At the the study of adsorption in HSE06+D4 (starting from r2SCAN's structures) level, the (110) surface of Ti2PdCu2 (Immm) shows an adsorption energy ΔE_Cl calculated with HSE06+D4 of -2.632 eV.